With LDA, we obtain for Li2GaAlO4 (space group I-4) a calculated smallest direct gap of 4.310 eV.

With MN15-L, we obtain for GeHfO3 (space group P21/m) a mean electron mass of 0.89 m_e.

With rev-vdW-DF2, we obtain for PdNiAuSn (space group I-4m2) an energy of formation of -0.22 eV/atom.

With r2SCAN, we obtain for CGe7 (space group P3m1) a density of states within about 0.2 eV of the Fermi level of 0.058 states/eV per atom.

With PBEsol, we obtain for Hf2NbAlC4 (space group Pmmm) a bulk modulus of 244 GPa.

Calculations on Ba2ZnO2Br2 (space group C2/m) with HSE06 yield a volume of 25.3 Å³/atom.

With r2SCAN, we obtain for Pt2CuZn (space group Fm-3m) a volume of 13.7 Å³/atom.

Calculations on K2RbBiF6 (space group R3) with PBEsol yield a calculated band gap of 4.90 eV.

With PBEsol, we obtain for ordered In0.5Al0.5P (space group P-4m2) (pressurized to 1 GPa) a lowest optical phonon at the zone centre (negative if imaginary) of 58.46 cm⁻¹.

With r2SCAN, we obtain for CaZnPH (space group R-3m) a mean electron mass of 0.43 m_e.

With HSE06, we obtain for Pt2FePd5 (space group I4/mmm) a net moment of 0.77 μB/atom.

Calculations on BaYNO (space group P4/mmm) with SevenNet-0 (machine-learned potential) yield a bulk modulus of 89 GPa.